Computed values

crystal & space group & case & theory & surface energy [J/m2] \\
\hline
TiVO$_{4}$ (100) & I$\bar{4}$m2 & 7.5-Å-thick slab & DFT (PBE) & 0.40 \\